Calculations on BaCu2Ge2Sc (P-3m1) with DFT-HSE06 yield a mean density of states in a window of roughly ±0.2 eV centred on E_F of 0.308 states/eV per atom.

With DFT-PBEsol, we obtain for Mg5HgO6 (P-6m2) a ΔH_f of -2.24 eV atom⁻¹.

With DFT-HSE06, we obtain for Ag2SSnTe3Zn (Cm) a theoretical E_g (direct) of 0.455 eV.

Calculations on LaSr (P-3m1) with DFT-PBEsol (remark: without LO-TO splitting) yield an ω_max(Γ) of 113 cm-1.

With DFT-PBEsol, we obtain for In4S2Se3 (C2/m) a lowest zone-center optical phonon frequency (negative if imaginary) of 56.26 cm-1.

Calculations on AlB2-type titanium diboride (P6/mmm) with DFT-r2SCAN yield a mean density of states in a window of roughly ±0.4 eV centred on E_F of 0.135 states/eV per atom, a Drude plasma energy ħω_p averaged over directions of 3.711 eV, a ħω_p,ab of 3.805 eV, a directionally averaged resistivity–mean free path product of 22.74 10⁻¹⁶ Ω m², an ab-plane ρ × λ of 20.87 10⁻¹⁶ Ω m² and a bulk resistivity × MFP, c direction of 27.69 10⁻¹⁶ Ω m².

Calculations on AlGa4P4Sb (Imm2) with r2SCAN-L yield a theoretical band-gap energy of 0.92 eV.

With DFT-HSE06, we obtain for Sn4SSe7 (P3m1) a theoretical E_g (direct) of 1.224 eV.

Calculations on As3Au2Ba3Pt (R32) with r2SCAN+D3(BJ) yield an atomic volume of 26.6 Å^3/atom.

Calculations on Ge4PbSi (Cc) with DFT-HSE06 yield an atomic volume of 24.8 Å^3/atom.

Calculations on CsHSe3 (P2_1) with PBE0 yield a theoretical E_g (direct) of 3.004 eV.

Calculations on GaMnRh2 (Fm-3m) (+1.5% uniaxial strain along [001], other dimensions held) with DFT-HSE06 yield a lowest zone-center optical phonon frequency (negative if imaginary) of 180.5 cm-1.

Calculations on AlAs3Ga3Sb (Amm2) with DFT-HSE06 (remark: doubtful: it includes the strain energy of another functional's geometry) yield a ΔE_mix vs. Amm2 Ga3AlSb4 and Amm2 Ga3AlAs4 of 42.86 meV atom⁻¹.

With DFT-HSE06, we obtain for Hf2PdW (P4/mmm) (remark: without LO-TO splitting) an ω_max(Γ) of 169 cm-1.

Calculations on Be5Zr (P6/mmm) with DFT-PBEsol yield a C33 of 274.9 GPa, a C44 of 163.9 GPa, a Poisson's ratio ν_H in the Hill approximation of 0.162, a polycrystalline longitudinal sound velocity of 8.739 km s⁻¹, a shear sound speed (polycrystalline) of 5.550 km s⁻¹ and a Debye characteristic temperature from elastic data of 836.9 K.

Calculations on D019 Fe3Ga (+1.6% uniaxial strain along [0001], other dimensions held) with PET-OMat-S (machine-learned potential) yield a lowest zone-center optical phonon frequency (negative if imaginary) of 124.2 cm-1.